Computed values

Formula; Case; Theory; Remark; Result
silicon (100) surface in the 2×1 reconstruction with one hydrogen atom at each end of every dimer; etch step (*Si)2(*SiH)SiBr + HBr(g) → (*Si)2SiBr2 + *SiH2 (HBr breaking the Si-Si dimer bond), simulation box with 1.18 nm² in-plane area; r²SCAN+rVV10; -; zero-point correction to the reaction energy (from the separated reactants to the product) 0.08 eV
Co(0001) with its terrace covered by 4.8 F per nm²; etch step *CoF + *F → CoF2(g) (the Co is an adatom, and takes F from the terrace), periodic surface cell, 0.84 nm² in area; r²SCAN+rVV10; "the initial surface has a lower form; the open-shell product is less sure"; zero-point correction to the reaction energy (to the separated products) -0.01 eV
aminated (001) monoclinic HfO2 covered by 3.8 bridging NH2 and 3.8 bridging OH per square nanometre; etch step *Hf + *NH2 + HBr(g) → *Hf-Br + NH3(g) (HBr turning NH2 into NH3), periodic surface cell, 1.06 nm² in area; r²SCAN+rVV10; the surface is metastable, as it has a lower form; zero-point correction to the reaction energy (from the separated reactants to the separated products) 0.05 eV
bare Ir(111); "reaction W(CO)5* → W(CO)4* + CO* (further dissociation; following W(CO)6 → W(CO)5* + CO*; the grafted W is bonded to three Ir of the surface), 1.02 nm² cell"; r²SCAN+rVV10; -; zero-point correction to the reaction energy 0.01 eV
H-precovered 4H-SiC(000-1) surface with bilayer steps, bare only where the reaction needs open sites; reaction H(g) + SiH3* → SiH2* + H2(g) (abstraction by a radical) at a surface Si atom at a step's edge, neighbouring Si site occupied by H, cell area 2.62 nm²; r²SCAN+rVV10; -; zero-point correction to the reaction energy (from the separated reactants to the separated products) 0.02 eV
amorphous SiBCN with 8% H (modelled as Si28B24N54C8H10); reaction Si-C + HBr → Si-Br + H-C of one molecule with one Si-C bond, at one 1.77 Å bond picked for a low product, with the attacked Si bonded to 2 N and 1 C, and the leaving C to 1 B and 2 Si at angles of 110° and 117° to the bond; r²SCAN+rVV10; "the glass is a bond-switching model; other bonds change too; this glass's gap and easiest reactions may be those of defects; the molecule splits at another bond first; the attacked bond doesn't fully break"; zero-point correction to the reaction energy (from the free gas and the empty glass) 0.16 eV
pristine α-Al2O3(0001); ligand transfer O* + CCl4 → O-CCl3* + Cl*, which hands Cl to a top Al atom (originally bonded to 3 O), periodic surface cell, 1.37 nm² in area; r²SCAN+rVV10; other bonds change too; zero-point correction to the reaction energy (from the separated reactants to the product) 0.03 eV
bare Mo(110); reaction WF6 → WF5* + F* (dissociative adsorption), 1.12 nm² cell; r²SCAN+rVV10; other bonds change too; zero-point correction to the reaction energy (from the separated reactants to the product) -0.03 eV
amorphous SiO2 with 4.1 Si-CH3 per nm²; etch step (*O)3Si(CH3) + HCl(g) → (*O)2SiCl(CH3) + *OH (HCl breaking the Si-O back bond), at the Si that starts bonded to O at 1.62, O at 1.64, O at 1.67 and C at 1.85 Å, whose 1.62 Å bond breaks, 1.45 nm² cell; r²SCAN+rVV10; "may include the release of crowding strain; one patch of a glass that a learned potential made; one site of one small amorphous model"; zero-point correction to the reaction energy (from the separated reactants to the product) 0.10 eV
otherwise H-covered Si(001)-2×1; reaction SnCl4(g) → SnCl3* + Cl* (dissociative adsorption) at the two atoms of one dimer (bare Ge and bare Ge), 2.36 nm² cell; r²SCAN+rVV10; -; zero-point correction to the reaction energy (from the separated reactants to the product) 0.03 eV
bare GaN(10-10); reaction Hf(NMe2)4 → Hf(NMe2)3* + NMe2* (dissociative adsorption), 0.99 nm² cell; r²SCAN+rVV10; other bonds change too; zero-point correction to the reaction energy (from the separated reactants to the product) -0.02 eV
amorphous Si3N4; reaction Si-N + HF → Si-F + H-N of one molecule with one Si-N bond, at one 1.66 Å bond picked for a low product, with the attacked Si bonded to 4 N, and the leaving N to 2 Si at an angle of 113° to the bond; r²SCAN+rVV10; "a learned potential made the glass; the molecule splits at another bond first; the attacked bond doesn't fully break"; zero-point correction to the reaction energy (from the free gas and the empty glass) 0.11 eV
amorphous InGaZnO4 with an OH coverage of 6.9 nm⁻²; etch step *In + *OH + HF(g) + NH3(g) → *In-F + H2O(g) + NH3(g) (HF turning OH into H2O, with NH3 as the proton's relay, with its F going to In), periodic surface cell, 1.16 nm² in area; r²SCAN+rVV10; "one patch of a glass that a learned potential made; other bonds change too; the surface is metastable, as it has a lower form"; zero-point correction to the reaction energy (from the separated reactants to the separated products) 0.00 eV
Cl/Ge(001)-(2×1); reaction SiH3(g) + Cl* → SiH3Cl(g) (abstraction by a radical) at a surface Ge atom, slab model with a 2.56 nm² lateral cell; r²SCAN+rVV10; -; zero-point correction to the reaction energy (from the separated reactants to the separated products) 0.10 eV
NiAl(110) surface carrying 1.1 Br atoms per nm² on its terrace; etch step *NiBr + *Br → NiBr2(g) (the Ni is an adatom, and takes Br from the terrace), periodic surface cell, 0.92 nm² in area; r²SCAN+rVV10; the open-shell product is less sure; zero-point correction to the reaction energy (to the separated products) -0.02 eV
Ru(0001) with its terrace covered by 1.0 Cl per nm²; etch step *RuO2 + *Cl → RuO2Cl(g) (the Ru is an adatom, and takes Cl from the terrace), periodic surface cell, 1.01 nm² in area; r²SCAN+rVV10; the open-shell product is less sure; zero-point correction to the reaction energy (to the separated products) -0.04 eV
borophosphosilicate glass with three B and two P to 14 Si (modelled as Si28B6P4O75); reaction B-O + HF → B-F + H-O of one molecule with one B-O bond, at one 1.35 Å bond picked for a low transition state, with the attacked B bonded to 3 O, and the leaving O to 1 B and 1 Si at an angle of 155° to the bond; r²SCAN+rVV10; "the glass is a bond-switching model; other bonds change too; the molecule splits at another bond first"; zero-point correction to the reaction energy (from the free gas and the empty glass) 0.10 eV